gas-phase dissociative electron attachment e⁻ + SbH2Et → SbH2 + C2H5⁻ | CCSD(T)//ωB97X-D3(BJ) (remark: not checked against measurements) | 0 K thermochemical limit for the reaction 2.47 eV
Cl⁻ production by DEA to gas-phase BCl(OH2) with B(OH2) as the neutral fragment | CCSD(T)//ωB97X-D3(BJ) (remark: not checked against measurements) | 0 K thermochemical limit for the reaction 1.64 eV
the gas-phase ion-pair formation e⁻ + FeI(CO)3 → FeI(CO)2⁻ + CO⁺ + e⁻ | PBE0-D3(BJ)//ωB97X-D3(BJ) (remark: not checked against measurements; the double hybrid and the other functionals disagree; a ground state's spin is unsure) | 0 K thermochemical limit for the reaction 12.71 eV
gas-phase dissociative ionization e⁻ + AuMe(PH3) → AuMe + PH3⁺ + 2 e⁻ | ωB97M-V//ωB97X-D3(BJ) (remark: not checked against measurements) | 0 K thermochemical limit for the reaction 11.29 eV
gas-phase dissociative ionization e⁻ + Ru(allyl)2(CO)2 → Ru(allyl)2(CO)⁺ + CO + 2 e⁻ | PBE0-D3(BJ)//ωB97X-D3(BJ) (remark: not checked against measurements) | 0 K thermochemical limit for the reaction 8.54 eV
dissociative electron attachment to gas-phase Ir(O2CH) giving Ir⁻ + O2CH | ωB97M-V//ωB97X-D3(BJ) (remark: not checked against measurements; a ground state's spin is unsure) | 0 K thermochemical limit for the reaction 1.92 eV
dissociative (e,2e) reaction of gas-phase PdF4 leading to neutral PdF3 and the F⁺ ion | B2GP-PLYP-D3(BJ)//ωB97X-D3(BJ) (remark: not checked against measurements) | 0 K thermochemical limit for the reaction 18.99 eV
Al(OH)2⁻ formation by electron attachment to gas-phase AlH(OH)2 with loss of a neutral hydrogen atom | PBE0-D3(BJ)//ωB97X-D3(BJ) (remark: not checked against measurements) | 0 K thermochemical limit for the reaction 2.12 eV
electron-impact ion-pair formation from gas-phase MoSCl2 giving MoCl2⁺ and S⁻ | PBE0-D3(BJ)//ωB97X-D3(BJ) (remark: not checked against measurements) | 0 K thermochemical limit for the reaction 11.08 eV
gas-phase ion-pair formation e⁻ + SiMe2(CF3) → SiMe(CF3)⁻ + CH3⁺ + e⁻ | B2GP-PLYP-D3(BJ)//ωB97X-D3(BJ) (remark: not checked against measurements) | 0 K thermochemical limit for the reaction 11.14 eV
gas-phase dissociative ionization e⁻ + MoCl2(OEt) → MoCl2 + OEt⁺ (rearranged) + 2 e⁻ | PBE0-D3(BJ)//ωB97X-D3(BJ) (remark: not checked against measurements) | 0 K thermochemical limit for the reaction 10.14 eV
gas-phase dissociative electron attachment e⁻ + Rh(EtCp)(CO) → Rh(EtCp)⁻ + CO | r2SCAN-D4//ωB97X-D3(BJ) (remark: not checked against measurements; a ground state's spin is unsure) | 0 K thermochemical limit for the reaction 1.64 eV
dissociative (e,2e) reaction of gas-phase BBr2I leading to neutral BBrI and the Br⁺ ion | PBE0-D3(BJ)//ωB97X-D3(BJ) (remark: not checked against measurements) | 0 K thermochemical limit for the reaction 15.91 eV
the gas-phase dissociative ionization e⁻ + SnCl2I → SnClI + Cl⁺ + 2 e⁻ | CCSD(T)//ωB97X-D3(BJ) (remark: not checked against measurements) | 0 K thermochemical limit for the reaction 14.84 eV
gas-phase ion-pair formation e⁻ + CoCp(N2) → Co(N2)⁺ + Cp⁻ + e⁻ | r2SCAN-D4//ωB97X-D3(BJ) (remark: not checked against measurements) | 0 K thermochemical limit for the reaction 9.30 eV
the gas-phase ion-pair formation e⁻ + GaMe2(tBu) → GaMe2⁻ + tBu⁺ + e⁻ | B2GP-PLYP-D3(BJ)//ωB97X-D3(BJ) (remark: not checked against measurements) | 0 K thermochemical limit for the reaction 8.52 eV
gas-phase dissociative ionization e⁻ + V(O)Me → VO⁺ + CH3 + 2 e⁻ | PBE0-D3(BJ)//ωB97X-D3(BJ) (remark: not checked against measurements) | 0 K thermochemical limit for the reaction 9.64 eV
Cl⁻ production by DEA to gas-phase SnCl2(CO) with SnCl(CO) as the neutral fragment | ωB97M-V//ωB97X-D3(BJ) (remark: not checked against measurements) | 0 K thermochemical limit for the reaction 0.35 eV
gas-phase dipolar dissociation SiH3(NiPr2) + e⁻ → SiH3⁻ + NiPr2⁺ (rearranged) + e⁻ | CCSD(T)//ωB97X-D3(BJ) (remark: not checked against measurements) | 0 K thermochemical limit for the reaction 7.50 eV
e + FeI(CO) → I + Fe(CO)+ + 2e (dissociative ionization, gas phase) | B2GP-PLYP-D3(BJ)//ωB97X-D3(BJ) (remark: not checked against measurements) | 0 K thermochemical limit for the reaction 10.38 eV
the gas-phase ion-pair formation e⁻ + RuO → Ru⁺ + O⁻ + e⁻ | CCSD(T)//ωB97X-D3(BJ) (remark: not checked against measurements; some of this molecule's thresholds have a large triples correction; includes a large, rough spin-orbit shift; an atom's spin-orbit lowering may be too small) | 0 K thermochemical limit for the reaction 10.66 eV
gas-phase ion-pair formation e⁻ + GeCl2(PMe3) → GeCl(PMe3)⁺ + Cl⁻ + e⁻ | r2SCAN-D4//ωB97X-D3(BJ) (remark: not checked against measurements) | 0 K thermochemical limit for the reaction 6.53 eV
gas-phase dissociative ionization e⁻ + SiMe2Cl2 → SiMe2Cl + Cl⁺ + 2 e⁻ | r2SCAN-D4//ωB97X-D3(BJ) (remark: not checked against measurements) | 0 K thermochemical limit for the reaction 17.85 eV
the gas-phase dissociative ionization e⁻ + VMe3 → VMe2 + CH3⁺ + 2 e⁻ | r2SCAN-D4//ωB97X-D3(BJ) (remark: not checked against measurements) | 0 K thermochemical limit for the reaction 12.39 eV
the gas-phase dissociative electron attachment e⁻ + RhFCl2 → RhFCl + Cl⁻ | CCSD(T)//ωB97X-D3(BJ) (remark: not checked against measurements) | 0 K thermochemical limit for the reaction -1.50 eV
dissociative (e,2e) reaction of gas-phase CoCl2(C2H4) leading to neutral CoCl(C2H4) and the Cl⁺ ion | r2SCAN-D4//ωB97X-D3(BJ) (remark: not checked against measurements) | 0 K thermochemical limit for the reaction 15.86 eV
gas-phase dissociative electron attachment e⁻ + BMe2(NH2) → BMe2⁻ + NH2 | B2GP-PLYP-D3(BJ)//ωB97X-D3(BJ) (remark: not checked against measurements) | 0 K thermochemical limit for the reaction 5.80 eV
the gas-phase dissociative ionization e⁻ + SiCl2(NMe2) → SiCl(NMe2) + Cl⁺ + 2 e⁻ | ωB97M-V//ωB97X-D3(BJ) (remark: not checked against measurements) | 0 K thermochemical limit for the reaction 15.56 eV
gas-phase ion-pair formation e⁻ + HMe-amd → CH3NHCNCH3⁺ + CH3⁻ + e⁻, parent molecule: N,N'-dimethylacetamidine | CCSD(T)//ωB97X-D3(BJ) (remark: not checked against measurements) | 0 K thermochemical limit for the reaction 9.45 eV
dissociative (e,2e) reaction of gas-phase SiHBr3 leading to neutral SiBr3 and the H⁺ ion | ωB97M-V//ωB97X-D3(BJ) (remark: not checked against measurements) | 0 K thermochemical limit for the reaction 17.21 eV
gas-phase ion-pair formation e⁻ + TiCl4(NMe3) → TiCl4⁻ + NMe3⁺ + e⁻ | ωB97M-V//ωB97X-D3(BJ) (remark: not checked against measurements) | 0 K thermochemical limit for the reaction 5.34 eV
the gas-phase ion-pair formation e⁻ + NMe2Pr → CH2NMe2⁺ + C2H5⁻ + e⁻, parent molecule: N,N-dimethylpropylamine | ωB97M-V//ωB97X-D3(BJ) (remark: not checked against measurements) | 0 K thermochemical limit for the reaction 9.09 eV